Calculated properties

compound & system & functional & remark & ²⁹Si isotropic hyperfine coupling constant [MHz] & axial component b of the ²⁹Si hyperfine tensor (A∥ = a + 2b) [MHz] \\
\hline
Si-I & Sb–Zn defect pair (Sb_Si–Zn_Si), charge 0, spin 1/2, about Cs symmetry, nucleus: Si with 4 Si at 2.36 to 2.37 Å, 3.81 Å from the atom with the most spin, mean of 2 alike & r²SCAN on HSE06 geometries & probably depends on the cell's size; the isotropic part lacks core polarization & -12.5 & -3.96 \\